Calculations on ordered Cd₀.₅Hg₁.₅GeTe₄ (space group C2) with DFT-PBEsol yield a formation energy of -0.10 eV per atom.

Calculations on Ag₆AsPO₈ (space group R3) with DFT-r2SCAN yield a formation energy of -1.01 eV per atom.

Calculations on potassium borohydride (space group P4₂/nmc) with PBEsol+D3(BJ) (remark: doubtful: it includes the strain energy of another functional's geometry) yield a formation energy of -0.46 eV per atom. In experiments on KBH4 (Fm-3m), the formation enthalpy is -0.3928 eV/atom (298 K).

Calculations on Sb4CuNiC2S4 (space group Cm) with DFT-r2SCAN (remark: doubtful: it includes the strain energy of another functional's geometry) yield a formation energy of 0.38 eV per atom.

With DFT-PBEsol, we obtain for BaCuMnSe₃ (space group Cmcm) a formation energy of -0.87 eV per atom.

With DFT-r2SCAN, we obtain for InGa5Al4P6Sb4 (space group Cm) a formation energy of -0.36 eV per atom.

With DFT-PBEsol, we obtain for InGa₄AlN₃As₃ (space group P3) a formation energy of -0.23 eV per atom.

With vdW-DF3-opt1, we obtain for ordered Mg₀.₈Zn₀.₂Y (space group P4/mmm) a formation energy of -0.15 eV per atom.

With r2SCAN+D4, we obtain for BaAu₂F₁₂ (space group P4̄m2) (remark: doubtful: it includes the strain energy of another functional's geometry) a formation energy of -1.69 eV per atom.

Calculations on GdRuO4 (space group P21/c) with DFT-r2SCAN (remark: not the ground state; doubtful: it includes the strain energy of another functional's geometry) yield a formation energy of -2.24 eV per atom.

With DFT-r2SCAN, we obtain for La2GaSi5 (space group Amm2) a formation energy of -0.44 eV per atom.

Calculations on Cu2B2S2TeSe (space group C2) with DFT-HSE06 yield a formation energy of -0.24 eV per atom.

With DFT (LDA), we obtain for yttrium niobate (space group P2/c) (remark: doubtful: it includes the strain energy of another functional's geometry) a formation energy of -3.65 eV per atom.

Calculations on pentacopper silicide (space group P6̄2m) with DFT (LDA) (remark: doubtful: it includes the strain energy of another functional's geometry) yield a formation energy of -0.06 eV per atom.

With DFT-HSE06, we obtain for WTi2VO8 (space group Cmmm) (remark: not the ground state; doubtful: it includes the strain energy of another functional's geometry) a formation energy of -2.74 eV per atom.

With DFT-HSE06, we obtain for orthorhombic gadolinium indate (remark: doubtful: it includes the strain energy of another functional's geometry) a formation energy of -2.56 eV per atom.